Simulation summary

We ran a collision-limit estimate on CCSD(T)//PBE0-D3(BJ) on the gas-phase reaction [CaI2]2 → 2 CaI2 (remark: not checked against measurements) and found that its upper-limit estimate of log10(k∞ / s⁻¹) at T = 200 °C is -4.2, its upper-limit estimate of log10(k∞ / s⁻¹) at T = 300 °C is -0.4 and its upper-limit estimate of log10(k∞ / s⁻¹) at T = 400 °C is 2.3. When the gas-phase reaction PtI2 → PtI + I is calculated with a collision-limit estimate on ωB97M(2)//PBE0-D3(BJ) (remark: not checked against measurements; spin-orbit coupling is treated only roughly; the program warned about an electronic state), the upper-limit estimate of log10(k∞ / s⁻¹) at T = 200 °C is -9.3, the upper-limit estimate of log10(k∞ / s⁻¹) at T = 300 °C is -4.7 and the upper-limit estimate of log10(k∞ / s⁻¹) at T = 400 °C is -1.4. When the gas-phase reaction GaCl3(NCMe) → GaCl3 + MeCN (NCMe: acetonitrile) is calculated with a collision-limit estimate on CCSD(T)//PBE0-D3(BJ) (remark: not checked against measurements), the upper-limit estimate of log10(k∞ / s⁻¹) at T = 200 °C is 7.7, the upper-limit estimate of log10(k∞ / s⁻¹) at T = 300 °C is 9.4 and the upper-limit estimate of log10(k∞ / s⁻¹) at T = 400 °C is 10.6. We ran a collision-limit estimate on ωB97M-V//PBE0-D3(BJ) on the gas-phase reaction [MgI2]2 → 2 MgI2 (remark: not checked against measurements) and found that its upper-limit estimate of log10(k∞ / s⁻¹) at T = 200 °C is 1.8, its upper-limit estimate of log10(k∞ / s⁻¹) at T = 300 °C is 4.4 and its upper-limit estimate of log10(k∞ / s⁻¹) at T = 400 °C is 6.3.